## CuInPd in P21/m
PBEsol results
average distance from the Pd site to its 5 nearest neighbors: 2.729 Å